4H-SiC, Li substituting for Si (LiSi), 4H phase, k-type Si position, uncharged defect, 3 unpaired e⁻
functional: DFT-r2SCAN
off-centre shift of lithium relative to the lattice site: 0.05 Å